* AgAlTeS (I212121): MPB, on r²SCAN with the gap of HSE06 minimum center-to-center spacing of two waveguides at a wavelength of 1310 nm 1361 nm
* Mg4TeSe2S (P63/mmc): MPB, on r²SCAN+rVV10 with the gap of HSE06 minimum center-to-center spacing of two waveguides at a wavelength of 1310 nm 1373 nm
* Cu2CdSiTeS3 (Pmn21): MPB, on r²SCAN with the gap of HSE06 minimum center-to-center spacing of two waveguides at a wavelength of 1310 nm 1191 nm
* Li2BeSiO4 (C2221): MPB, on r²SCAN with the gap of HSE06 minimum center-to-center spacing of two waveguides at a wavelength of 1310 nm 4752 nm